Simulation summary

According to LDA, a Bi substitutional on Mo (Bi_Mo) (next to 6 Te) in ordered MoSe0.5Te1.5 (space group P3m1) (-2.25% biaxial strain in the (0001) plane, 1/8 doping) (remark: doubtful) has a cell spin magnetic moment of 0.139 Bohr magnetons and a largest local spin magnetic moment μ_spin of 0.029 Bohr magnetons.
According to GGA-PBE, Fe substituting for W (site 2 of 4) in W4Se5Te3 (space group Pm) (1 in 8) has a cell spin magnetic moment of 2 Bohr magnetons and a largest local spin magnetic moment μ_spin of 2.370 Bohr magnetons.
At the GGA-PBE level, a neutral Hf-site vacancy (V_Hf) (site 2 of 2) in ordered Hf0.75Zr0.25O2 (space group Pmm2) (24-atom host supercell) shows a cell spin magnetic moment of 1.983 Bohr magnetons and a largest local spin magnetic moment μ_spin of 0.442 Bohr magnetons.
According to GGA-PBEsol, As substituting for S (next to 2 Cd and 2 Zn) in CdZn2S3 (space group I-4m2) (1 in 15) has a cell spin magnetic moment of 1 Bohr magnetons and a largest local spin magnetic moment μ_spin of 0.209 Bohr magnetons.